First-principles data

LiRh(SO4)2 in C2/m, monoclinic was studied in HSE06, where its theoretical band gap equals 3.37 eV. Within r2SCAN+U+rVV10, InPuVCl6 in P-31c, trigonal is found to have a theoretical band gap of 1.12 eV.